Simulation summary

PBE predicts that ordered Sc0.5Ga0.5N (P3m1) has an electron effective mass of 0.21 m0.